Task: estimate the LDA result for a nanosheet of MgB₂F₈ (C2/m, monoclinic) (1-layer).
Answer: calculated smallest direct gap 8.326 eV

Task: estimate the rev-vdW-DF2 result for the (112̄0) face of TiAuAl (P6̄m2, hexagonal) (10.9 Å slab).
Answer: calculated band gap 0.0 eV

Q: What does EV93 give for La4Bi2AsTe (P2/m)?
A: The density of states within about 0.4 eV of the Fermi level is 0.380 states/eV per atom.

Q: What does PET-MAD-S 1.6+D3(BJ) (machine-learned potential) give for neutral antisite Sr on the Ra sublattice (Sr_Ra) in RaSr₂S₃ (P3̄m1, trigonal) (24-site supercell, all Δμ = 0 relative to the elemental phases)?
A: The formation energy is -0.4 eV.

Q: What does PBEsol give for B substituting for Si (B_Si) (site 1 of 2) in δ′-SrSiO₃ (1 out of 8)?
A: The net spin moment of the cell is 1 μB and the largest spin moment on one atom is 0.346 μB.

Task: estimate the PBEsol result for a neutral Ni vacancy in WNi2 (Immm) (27-atom cell).
Answer: density of states within about 0.4 eV of the Fermi level 0.639 states/eV per atom

Task: estimate the HSE06 result for the (10-10) surface of YbCd2 (P63/mmc) (15.4 Å film).
Answer: calculated band gap 0.0 eV

Q: What does r2SCAN+SOC give for Pt3Sn4 (C2/m)?
A: The formation energy is -0.4 eV per atom.

Q: What does HSE06 give for Au6In2BiSb3 (Pm)?
A: The density of states within about 0.4 eV of the Fermi level is 0.308 states/eV per atom.

Task: estimate the PBEsol result for TaNb₂W₅ (I4/mmm, tetragonal).
Answer: density of states within about 0.4 eV of the Fermi level 0.507 states/eV per atom

Q: What does GAM give for Pt substituting for Rh (Pt_Rh) in Hf₃Rh₂In₃ (P6̄2m, hexagonal) (1 out of 6) (remark: doubtful)?
A: The density of states within about 0.4 eV of the Fermi level is 0.596 states/eV per atom.

Q: What does vdW-DF2 give for the (010) face of cotunnite-type EuCl₂ (4.4 Å slab) (remark: doubtful: it includes the strain energy of another functional's geometry)?
A: The surface energy is 0.1 J/m².

Task: estimate the r2SCAN result for Sc₄Mo₄B₅C (P1, triclinic).
Answer: formation energy -0.3 eV per atom

Task: estimate the r2SCAN+D3(BJ) result for Nb4N5 (I4/m).
Answer: density of states within about 0.4 eV of the Fermi level 0.221 states/eV per atom

Q: What does mBEEF give for the (101̄0) face of VRu₃ (P6₃/mmc, hexagonal) (14.0 Å slab)?
A: The work function is 4.7 eV.

Q: What does r2SCAN give for the (100) face of BaMgPt₂Al (I4̄m2, tetragonal) (6.4 Å slab)?
A: The surface energy is 1.0 J/m².

Q: What does PET-OMAD-S (machine-learned potential) give for the (112̄0) face of TiRhGe (P6₃/mmc, hexagonal) (8.6 Å slab)?
A: The surface energy is 1.8 J/m².

Q: What does r2SCAN+rVV10 give for a sheet of RhPCl2 (P3m1) (2 layers) (remark: doubtful)?
A: The electron affinity is 6.0 eV.

Q: What does r2SCAN+SOC give for Sb substituting for Ge (Sb_Ge) in Y₃Al₄Ge₂ (P31m, trigonal) (1 out of 6)?
A: The density of states within about 0.4 eV of the Fermi level is 0.394 states/eV per atom.

Q: What does HISS give for Ta substituting for Y in YScPt2 (P21/m) (1 in 8)?
A: The density of states within about 0.4 eV of the Fermi level is 0.367 states/eV per atom.

Task: estimate the PBEsol result for LaMn₃Ge₂ (P6₃/mmc, hexagonal).
Answer: net magnetic moment 0.9 μB per atom

Q: What does r2SCAN+rVV10 give for MgNiSi (P4/nmm, tetragonal)?
A: The formation energy is -0.4 eV per atom.

Task: estimate the HSE06 result for Ba₄As₂S (Fd3̄m, cubic).
Answer: hole mass (harmonic mean over directions) 1.545 m_e

Task: estimate the SG4 result for a neutral O interstitial in Cu2In (Cmcm) (36-atom cell).
Answer: density of states within about 0.4 eV of the Fermi level 0.284 states/eV per atom